At the LDA level, the (110) surface of tetragonal Zn4AgLa5 (space group P4/mmm) (d_slab = 10.5 Å) (remark: doubtful: the cells may differ in a second way, such as a distortion that only some of them made, so their differences needn't come from the stated change) shows an E_vac − EF of 3.15 eV.

At the PBEsol level, the (11-20) surface of hexagonal Pt2Te (space group P6_3/mmc) (d_slab = 7.8 Å) shows a surface energy of 1.25 J m⁻².

At the PBEsol level, hcp palladium (remark: doubtful) shows a density of electronic states g(E) within roughly 0.4 eV on either side of the Fermi level of 1.911 states/eV per atom.

At the SG4 level, a neutral rhodium vacancy (site 2 of 3) in tetragonal Rh4YLa2Sb3 (space group P-4m2) (30-atom supercell) shows a density of electronic states g(E) within roughly 0.4 eV on either side of the Fermi level of 0.708 states/eV per atom.

At the r²SCAN level, monoclinic Hf2TeSe (space group Pc) shows a calculated density of 10.93 g/cm3, a mean nearest-neighbour distance of 2.763 Å, a cell length a of 5.201 Å, a b-axis lattice constant of 5.194 Å, a unit cell dimension c of 6.851 Å and a β (conventional cell) of 112.3 degrees.

According to HISS, neutral interstitial niobium in rhombohedral AuNb2C (space group R-3m) (28-atom supercell) has a density of electronic states g(E) within roughly 0.4 eV on either side of the Fermi level of 0.380 states/eV per atom.

According to r²SCAN, the (110) surface of tetragonal Al5AuRu4 (space group P4/mmm) (d_slab = 4.3 Å) has a surface energy of 2.18 J m⁻².

At the HSE06 level, cubic YPo (space group Fm-3m) shows a density of electronic states g(E) within roughly 0.2 eV on either side of the Fermi level of 0.584 states/eV per atom and a Fermi velocity averaged over the Fermi surface of 7.950 10⁵ m/s.

At the vdW-DF-cx level, neutral hydrogen in an interstitial position in orthorhombic Rh8ZrSb2 (space group Immm) (relative to the pure elements, supercell of 33 atoms) (remark: doubtful: it includes the strain energy of another functional's geometry) shows a formation energy of -0.51 eV.

At the HSE06 level, a neutral nickel vacancy (site 2 of 8) in trigonal Ni31Si12 (space group P321) (43-atom supercell) shows a density of electronic states g(E) within roughly 0.4 eV on either side of the Fermi level of 0.390 states/eV per atom.

According to HSEsol, the (001) surface of tetragonal Cu4Pd4Pt (space group I4/mmm) (d_slab = 3.7 Å) has an E_vac − EF of 4.89 eV.

At the HSE06 level, the (100) surface of tetragonal Cs2GeCl5Br (space group I4mm) (d_slab = 7.3 Å) shows a surface energy of 0.09 J m⁻².

According to PBEsol, bismuth substituting for tin in hexagonal Sn3Ti5 (space group P6_3/mcm) (site fraction 1/12) has a density of electronic states g(E) within roughly 0.4 eV on either side of the Fermi level of 0.950 states/eV per atom.

At the HSE06 level, a neutral hydrogen vacancy in defect wurtzite HC2N3 (relative to the pure elements, supercell of 48 atoms) shows a formation energy of 2.42 eV.

According to r²SCAN, Zn substituting for Cd in CdP2 (space group Pna21) (1 in 8) has a cell length a of 9.845 Å, a b-axis lattice constant of 5.390 Å, a unit cell dimension c of 5.180 Å, a doped-site bond distance d_avg, averaged over the 4 nearest neighbours of 2.444 Å and a ΔV_atom/V_atom of -2.081 %.

At the r²SCAN level, fluorine substituting for oxygen (site 3 of 4) in orthorhombic SnGe3O8 (space group Pmmm) (site fraction 1/32) shows a cell length a of 2.973 Å, a b-axis lattice constant of 6.428 Å, a unit cell dimension c of 6.413 Å, a doped-site bond distance d_avg, averaged over the 3 nearest neighbours of 2.088 Å and a ΔV_atom/V_atom of 1.879 %.

At the HSE06 level, the (101) surface of Rh5Zn (space group P4/mmm) (13.1 Å film) shows an E_vac − EF of 4.62 eV.

At the r²SCAN level, nickel substituting for germanium in rhombohedral La2MgGeO6 (space group R-3) (site fraction 1/4) shows a cell length a of 5.508 Å, a unit cell dimension c of 13.30 Å, a doped-site bond distance d_avg, averaged over the 6 nearest neighbours of 1.871 Å and a ΔV_atom/V_atom of -0.742 %.

At the HISS level, a neutral phosphorus vacancy in tetragonal NiSiP2 (space group P-4m2) (32-atom supercell) shows a density of electronic states g(E) within roughly 0.4 eV on either side of the Fermi level of 0.267 states/eV per atom.

At the PBEsol level, the (100) surface of monoclinic Ni6Fe5Cr (space group C2/m) (d_slab = 6.1 Å) (remark: doubtful) shows a density of electronic states g(E) within roughly 0.2 eV on either side of the Fermi level of 0.965 states/eV per atom, a spin polarization P close to the Fermi level of -45.18 % and a highest spin moment of any atom of 2.700 μ_B.

According to HSE06, the (110) surface of GaAlNP (space group Pmc21) (9.1 Å film) has an electron affinity of 3.52 eV.

At the LDA level, tetragonal CoMn3 (space group I4/mmm) shows a density of electronic states g(E) within roughly 0.4 eV on either side of the Fermi level of 1.472 states/eV per atom and a highest spin moment of any atom of 0.000 μ_B.

At the LDA level, a (100) slab of PdMnYSi2 (t ≈ 8 Å, outermost Mn atoms replaced with Re) shows a density of electronic states g(E) within roughly 0.2 eV on either side of the Fermi level of 0.730 states/eV per atom, a spin polarization P close to the Fermi level of -26.75 % and a highest spin moment of any atom of 0.635 μ_B.

According to PBEsol, a neutral platinum-on-cobalt antisite defect in tetragonal Pt4Co (space group I4/mmm) (25-atom supercell) has a density of electronic states g(E) within roughly 0.4 eV on either side of the Fermi level of 1.269 states/eV per atom, a spin polarization P close to the Fermi level of -14.80 % and a highest spin moment of any atom of 1.975 μ_B.

According to HSEsol, a (110) slab of AlCuNiTi (approximately 8 Å thick) has a density of electronic states g(E) within roughly 0.2 eV on either side of the Fermi level of 0.364 states/eV per atom.

According to r2SCAN+D4, the (101) surface of Ba3Sr4 (space group I4/mmm) (4.7 Å film) (remark: doubtful) has a density of electronic states g(E) within roughly 0.2 eV on either side of the Fermi level of 1.565 states/eV per atom.

At the HSE06 level, orthorhombic SnCd2Pd3Gd3 (space group Amm2) shows a calculated E_gap of 0.00 eV.

According to RS-DDH, selenium substituting for iron in rhombohedral bismuth ferrite (space group R3c) (site fraction 1/8) has a calculated width of the largest electronic gap close to EF of 1.449 eV, a calculated E_gap (HOMO-LUMO) of 0.380 eV, a total magnetic moment per cell of 4 μ_B and a highest spin moment of any atom of 3.940 μ_B.

According to r²SCAN, a neutral iron vacancy in tetragonal Al3Fe2 (space group I4/mmm) (25-atom supercell) has a density of electronic states g(E) within roughly 0.4 eV on either side of the Fermi level of 0.495 states/eV per atom, a spin polarization P close to the Fermi level of -39.64 %, a total magnetic moment per cell of 5.598 μ_B and a highest spin moment of any atom of 1.570 μ_B.

At the HSE06 level, the (001) surface of rock-salt SrS (space group Fm-3m) (14.9 Å film) shows an electron affinity of 1.64 eV.

At the PBEsol level, the (100) surface of tetragonal Ni2RhRu (space group I-4m2) (d_slab = 7.2 Å) shows a calculated E_gap of 0.00 eV.

According to r²SCAN, the (11-20) surface of hexagonal Sn2Ni4YLa (space group P-6m2) (d_slab = 6.5 Å) has a surface energy of 1.39 J m⁻².